## amorphous Ga-Zn-O with Ga:Zn = 5:1, O atom (bonded to 3 Ga at 1.83 to 1.95 Å), defect-free, quenched sample 6
HSE06 on r2SCAN geometries results
remark: such values missed their lab check; a learned potential made the glass
quadrupole coupling C_Q of ¹⁷O: 5.63 MHz

## amorphous Ga-Zn-O with Ga:Zn = 1:2, O atom (bonded to 2 Ga and 1 Zn; 3.13 Å from the defect) at interstitial H (charge -1; as H on metal; nearest metals Zn at 1.6 Å, Zn at 2.0 Å, Zn at 2.7 Å, Zn at 2.9 Å and Zn at 3.0 Å)
HSE06 on r2SCAN geometries results
remark: such values missed their lab check; a learned potential made the glass; usually not the lowest form at this charge; includes a lasting rearrangement of the glass
quadrupole coupling C_Q of ¹⁷O: 5.33 MHz

## amorphous In-Ga-O with In:Ga = 1:5, O atom (bonded to 1 In and 2 Ga at 1.81 to 2.13 Å), defect-free, quenched sample 4
HSE06 on r2SCAN geometries results
remark: such values missed their lab check; a learned potential made the glass
quadrupole coupling C_Q of ¹⁷O: 4.92 MHz

## amorphous In-Ga-Zn oxide (In:Ga:Zn = 3:2:1), O atom (bonded to 2 In and 1 Ga; 2.86 Å from the defect) at an O vacancy holding one H (charge +1; as H on metal; the missing O was bonded to 4 In; nearest metals In at 2.0 Å, In at 2.2 Å, In at 2.2 Å, In at 2.3 Å and Ga at 3.3 Å)
LAK on r2SCAN geometries results
remark: such values missed their lab check; a learned potential made the glass
quadrupole coupling C_Q of ¹⁷O: 4.84 MHz